DFT results

OH-terminated disordered RuO2 layer on Ru(0001) at 3.8 OH/nm², modelling native ruthenium oxide, tricarbonyl(trimethylenemethane)ruthenium adsorbed on a full inhibitor layer of (dimethylamino)trimethylsilane (bound by SiMe3(NMe2) + H* → SiC3H9* + C2H7N; 2.5 per nm²), 1.57 nm² supercell by r2SCAN+rVV10 (remark: one patch of a glass that a learned potential made) -> d_min(H_molecule–C_inhibitor) 2.58 Å, z-position of the precursor Ru relative to the top heavy atom of the undisturbed layer 2.1 Å, net Bader charge of the adsorbed molecule -0.02 e
bare Cu(111), tetrakis(tert-butoxo)hafnium adsorbed on a full inhibitor layer of acetic acid (bound by AcOH → C2H3O2* + ½ H2; 6.7 per nm²), 1.48 nm² cell by r2SCAN+rVV10 -> d_min(H_molecule–C_inhibitor) 2.83 Å, z-position of the precursor Hf relative to the top heavy atom of the undisturbed layer 5.2 Å, net Bader charge of the adsorbed molecule 0.00 e